{"formula": "Y3BiS6", "sg": "P21/m", "xc": "r2SCAN", "hole self-trapping energy [eV]": 0.029, "depth of the self-trapped hole's level [eV]": 0.63}